Simulation summary

DFT-PBEsol run on lattice diffusion of Sn in fcc Ir (remark: the same calculation in r2SCAN missed its lab check) finished: energy penalty for substitutional occupancy by Sn relative to its most stable state there = 0.00 eV, energy of the Sn–vacancy pair on the Ir lattice sites above the Sn ground-state configuration there = 1.41 eV
DFT-PBEsol run on W (space group Im3̄m, no. 229), Al solute atom at the (110) surface, substitutional Al on a mid-terrace top-layer W site of unreconstructed vicinal (5 4 1̄), 11.6 Å wide terraces, one Al every 8.2 Å along the [11̄1] step direction (remark: converged only to about 0.04 eV) finished: work function change relative to the clean surface = -0.01 eV